Calculated properties

crystal, space group, case, method, electron affinity (EA) [eV]
rhombohedral bismuth selenide, "R-3m, #166", "2D slab, 3 layers thick", DFT (LDA), 5.4
monoclinic AlNbO4, C2/m, "(100) surface, 11.6 Å film", DFT (PBE), 4.5
Na2MgSn (10-10) surface, "P6_3/mmc, #194", 4.3-Å-thick slab, DFT (PBE), 2.1
indium monotelluride (InTe), "P6_3/mmc, #194", "2D slab, 3 layers thick", hybrid DFT (HSE06), 3.9